Computed values

| formula | space group | case | method | calculated band gap [eV] |
|---|---|---|---|---|
| C₄H₉NO₄S | Pc | - | HSE03 | 5.2 |
| Hf₄AgIn₃ | I4/mmm | (100) plane strained biaxially by +1% | optB88-vdW | 0.0 |
| NbRu₅Ge₄ | P4/mmm | - | DFT-LDA | 0.0 |
| TiTaCo₃Ir | R3m | - | PBEsol+DMFT | 0.0 |
| CdZrN₂ | P3m1 | - | DD-RSH-CAM | 2.4 |
| YScTe₄ | C2 | - | r²SCAN | 0.0 |
| MnFe₁₁Ir₄ | Pm3̄m | (001) plane strained biaxially by +1.6% | r2SCAN+rVV10 | 0.0 |
| MnSe₂ | R3̄m | - | DFT-LDA | 0.0 |